Calculated properties

| formula | symmetry | system | functional | average Co 2p3/2 screening shift [eV] |
|---|---|---|---|---|
| CoGaMg | Imma, #74 | element: Co | r2SCAN | -0.66 |